Compound & Functional & Remark & Result \\
\hline
LaScO₃/La₀.₅Y₀.₅Al₀.₂₅Sc₀.₇₅O₃ heterostructure on NdScO₃(001) & a dielectric-dependent hybrid + spin-orbit coupling & - & valence-band offset (LaScO₃ minus La₀.₅Y₀.₅Al₀.₂₅Sc₀.₇₅O₃) -0.015 eV; calculated E_g(LaScO₃) 6.184 eV; calculated E_g(La₀.₅Y₀.₅Al₀.₂₅Sc₀.₇₅O₃) 6.323 eV \\
Mg₀.₁₈₇₅Cd₀.₀₆₂₅Zn₀.₇₅O/ZnO heterostructure on GaN(0001) & HSE06 + spin-orbit coupling & this method failed a lab check: barrier for holes & valence-band offset (Mg₀.₁₈₇₅Cd₀.₀₆₂₅Zn₀.₇₅O minus ZnO) -0.166 eV \\